Simulation summary

Calculations on bis(acetylacetonato)dioxomolybdenum adsorbed on a full inhibitor layer of butanethiol (bound by BuSH → C4H9S* + ½ H2; 5.9 per nm²) on Mo (110), bare (1.54 nm² cell) with rev-vdW-DF2//r²SCAN+rVV10 (remark: not checked against measurements) yield an energy change on adsorption of the intact molecule (negative if bound) of -0.69 eV. Calculations on the gas-phase reaction W2O2F8 → 2 WOF4 with PBE0-D3(BJ) (remark: not checked against measurements) yield an enthalpy change of dissociation at 298 K of 44.9 kJ mol⁻¹ and a ΔrS(298 K, 1 bar) of 172 J/(mol K). Calculations on the unimolecular decomposition WOS₂⁻ → O + WS₂⁻ in vacuum with ωB97M-V//ωB97X-D3(BJ) (remark: not checked against measurements) yield a 0 K dissociation energy of 7.59 eV. With a collision-limit estimate on r²SCAN-D4//PBE0-D3(BJ), we obtain for the gas-phase reaction Ge(NMe2)3(OiPr) → Ge(NMe2)3 + OiPr (remark: not checked against measurements) a common logarithm of an upper bound on the high-pressure-limit rate constant in s⁻¹ at 200 °C of -17.6, a common logarithm of an upper bound on the high-pressure-limit rate constant in s⁻¹ at 300 °C of -11.0 and a common logarithm of an upper bound on the high-pressure-limit rate constant in s⁻¹ at 400 °C of -6.3. Calculations on perovskite KTaO3 ((001) film at -3% biaxial strain, space group P4mm) with HSE06 on r²SCAN+rVV10 geometries (remark: not checked against measurements; functionals give different space groups) yield a theoretical band gap of 3.83 eV. With B2GP-PLYP-D3(BJ)//ωB97X-D3(BJ), we obtain for the gas-phase dissociative electron attachment e⁻ + Ta(NEtMe) → Ta⁻ + NEtMe (remark: not checked against measurements; spin-contaminated; an atom's spin-orbit lowering may be too small) a 0 K thermochemical limit for the reaction of 3.79 eV. With r²SCAN ΔSCF on r²SCAN+rVV10 geometries, we obtain for a Zn atom (in C2H5Zn; bonded to C, and to 3 Ru of the surface) of the adsorbed product of the step ZnEt2 → ZnEt* + Et* on Ru(0001)-(2×2) with 0.25 ML of O in hcp sites (coverage 0.99 per nm²) (remark: not checked against measurements; the product may have lower forms) a core-level Zn 2p3/2 binding-energy shift (relative to Zn bonded to 2 C in gaseous ZnEt2, after adding the adsorbate-free surface's work function) of -2.13 eV, an initial-state part of the Zn 2p3/2 shift (relative to Zn bonded to 2 C in gaseous ZnEt2, after adding the adsorbate-free surface's work function) of 0.89 eV and a final-state (screening) part of the Zn 2p3/2 shift (relative to Zn bonded to 2 C in gaseous ZnEt2, after adding the adsorbate-free surface's work function) of -3.02 eV. Calculations on a V_O + NH complex near the a-SiO₂/a-InGaZnO₄ interface (3.3 Å into the amorphous InGaZnO4 from interface 1) with HISS (remark: one site in one model; a metastable level in HSE06; the passivant doesn't stay bonded at the defect; includes a wider rearrangement of the stack; an unsure charge correction; the same calculation in HSE06 missed its lab check) yield an Et − Ev (+4/+3), a-InGaZnO₄ of 2.05 eV and an Et − Ev (+3/+2), a-InGaZnO₄ of 1.78 eV. Calculations on the surface reaction PF₂* → PF* + F* on the Si-terminated IrSi(011) surface (axes b < a < c) with RPBE//rev-vdW-DF2 yield an activation energy from the adsorbed reactant of 0.45 eV. Calculations on adjacent S vacancies on opposite sides of the layer in free-standing monolayer 1T-HfS₂ with r²SCAN+rVV10 (remark: a shallow level, mostly set by the cell's size; depends on the cell's size; such values missed their lab check) yield a (2+/+) CTL above the VBM of 1.06 eV, a (2+/+) CTL below the CBM of 0.57 eV, a Fermi-level position of the +2/+1 charge-state transition, with the vacuum level as zero of -5.65 eV, a (+/0) CTL above the VBM of 1.40 eV, a (+/0) CTL below the CBM of 0.23 eV and a Fermi-level position of the +1/0 charge-state transition, with the vacuum level as zero of -5.31 eV. Calculations on a Mg-on-B substitution (Mg_B) in cubic boron phosphide (in the growth that favours it most, with chemical potentials relative to the elements of -1.25 eV for Mg and -0.78 eV for B) with r²SCAN with HSE06 band edges (remark: not converged with the cell's size; not checked against measurements) yield a formation energy at the VBM for charge state 0 of 4.97 eV, a formation energy at the VBM for charge state -1 of 5.74 eV and a formation energy ΔEf with the Fermi level at the center of the bandgap of 4.76 eV. Calculations on gaseous ClNO⁺ (doublet, in loosely held pieces, cation of: nitrosyl chloride) with ωB97X-D3(BJ) yield a ZPE of 0.177 eV.